DFT results

r2SCAN+U run on AgCuO₂ [P6₃/mmc] (remark: without scattering by spins) finished: lattice thermal conductivity along the a axis at 300 K from the Boltzmann transport equation with r2SCAN+U = 33.45 W/m-K, κ_lat,b (300 K, BTE, r²SCAN+U) = 33.45 W/m-K, r²SCAN+U Boltzmann transport lattice thermal conductivity κ_lat along [001] at 300 K = 38.25 W/m-K, maximum directional κ_L at 300 K from the r2SCAN+U phonon Boltzmann transport equation = 38.25 W/m-K, directionally averaged isotopically pure lattice thermal conductivity κ_lat at 300 K from the Boltzmann transport equation with r²SCAN+U = 35.96 W/m-K